With r2SCAN+rVV10, we obtain for eta-Hf3N2 (R-3m) (partner: GaN(10-10)) a r2SCAN+rVV10 work of adhesion to GaN(10−10) of 2.52 J/m², a wetting ratio with the (10−10) surface of GaN calculated using r2SCAN with rVV10 nonlocal correlation of 0.50 and a γ_int with GaN(10−10) (r2SCAN+rVV10) of 2.06 J/m².
With r2SCAN+rVV10, we obtain for eta-N2Ti3 (R-3m) (partner: GaN(10-10)) a r2SCAN+rVV10 work of adhesion to GaN(10−10) of 2.16 J/m², a wetting ratio with the (10−10) surface of GaN calculated using r2SCAN with rVV10 nonlocal correlation of 0.53 and a γ_int with GaN(10−10) (r2SCAN+rVV10) of 1.97 J/m².